Task: estimate the r2SCAN+rVV10 result for a loss peak (mostly the O-H stretch of OH bonded to Hf; the lower in wavenumber of 2 such) in the infrared difference spectrum (after less before, reacting groups only, field normal to the surface, 20 cm-1 line width) of the step Hf-O-H* + Hf(NMe2)4 → Hf-O-Hf(NMe2)3* + HNMe2 (earlier: HfCl4 binds at O-H and loses Cl as HCl, then H2O replaces the grafted group's Cl with OH, releasing HCl (three times)) on α-cristobalite SiO₂(101) surface with 4.9 single silanol groups per nm² (simulation cell of 1.6 nm²) (remark: not checked against measurements; the product may have lower forms).
Answer: magnitude of the negative IR difference peak per cell, as the intensity of one line of equal height 20 km/mol